Calculated properties

* Ba2Pd2Ga (R-3m): r2SCAN+rVV10 absorption cross section per unit volume of a small sphere in water from 400 to 700 nm 29 μm²/μm³, absorption cross section per unit volume of a small sphere in water from 700 to 1350 nm 8.2 μm²/μm³
* Nb2FeNiSn2 (I-42d): r²SCAN mean Bader basin volume V_Bader of Nb 15.8 Å^3, mean Bader basin volume V_Bader of Fe 15.3 Å^3, mean Bader basin volume V_Bader of Ni 15.8 Å^3, mean Bader basin volume V_Bader of Sn 21.4 Å^3
* cerium diphosphide (Cc): r²SCAN mean net atomic charge of Ce from Bader analysis 1.66 e, mean net atomic charge of P from Bader analysis -0.83 e
* YPd4P2 (Cmmm): r²SCAN interband ε2 at 3 eV 11, interband ε2 at 5 eV 5.2
* Bi2CmO4Br (P4/mmm): r²SCAN EFG tensor eigenvalue Vzz for Bi -19.7 ×10²¹ V/m², bismuth electric field gradient (EFG) asymmetry parameter 0.00, absolute value of the nuclear quadrupole coupling constant of bismuth 201 MHz, max. NQR freq. (Bi) 33.5 MHz, EFG tensor eigenvalue Vzz for O 6.95 ×10²¹ V/m², oxygen electric field gradient (EFG) asymmetry parameter 0.90
* YMnB (P4/nmm): r2SCAN+rVV10 N_4d(EF) of Y in states/(eV·Y atom) 0.69, N_3d(EF) of Mn in states/(eV·Mn atom) 0.62, N_2p(EF) of B in states/(eV·B atom) 0.19
* Cs2Na2NpSe4 (C2/m): r2SCAN+rVV10 magnitude of ms(Np) with SOC 2.92 μ_B, total spin magnetic moment with spin-orbit coupling 2.87 μB per formula unit
* AuInZrS3 (Cmcm): r²SCAN computed direct gap Eg^dir 0.52 eV, computed band gap with SOC 0.23 eV
* AgSn2SbSe4 (P2/m): r2SCAN+rVV10 wavelength of the reflectance dip 430 nm, reflectivity at the dip 54 %
* Mg2AgAl (Amm2): r²SCAN V/N 18.9 Å3/atom
* Ca2Y3NpN6 (C2/m): r²SCAN mean Bader basin volume V_Bader of Ca 11.9 Å^3, mean Bader basin volume V_Bader of Y 13.2 Å^3, mean Bader basin volume V_Bader of Np 16.4 Å^3, mean Bader basin volume V_Bader of N 16.1 Å^3
* PrMgSn (Pnma): r²SCAN 5d orbital population per Pr atom (occupied states) 2.4, mean energy of the filled praseodymium 5d states measured from the Fermi level -1.78 eV, 5s orbital population per Sn atom (occupied states) 1.5, mean energy of the filled tin 5s states measured from the Fermi level -7.73 eV, 5p orbital population per Sn atom (occupied states) 3.6, mean energy of the filled tin 5p states measured from the Fermi level -2.30 eV
* PrAsSe (P4/nmm): r²SCAN N_5d(EF) of Pr in states/(eV·Pr atom) 0.038, N_4s(EF) of As in states/(eV·As atom) 0.007, N_4p(EF) of As in states/(eV·As atom) 0.14, N_4p(EF) of Se in states/(eV·Se atom) 0.23
* RbCuHfTe2S (Cmcm): r2SCAN+rVV10 4p orbital population per Rb atom (occupied states) 6.0, occupied Rb 4p band centre relative to the VBM -11.85 eV, 3d orbital population per Cu atom (occupied states) 9.7, occupied Cu 3d band centre relative to the VBM -2.68 eV, 5d orbital population per Hf atom (occupied states) 2.8, 5s orbital population per Te atom (occupied states) 1.8
* Mg2NiP (Amm2): r²SCAN absorption cross section per unit volume of a small sphere in water from 400 to 700 nm 21 μm²/μm³, absorption cross section per unit volume of a small sphere in water from 700 to 1350 nm 6.3 μm²/μm³
* Na2BaHfF8 (P2/m): r²SCAN Eg (r2SCAN, no SOC) 5.84 eV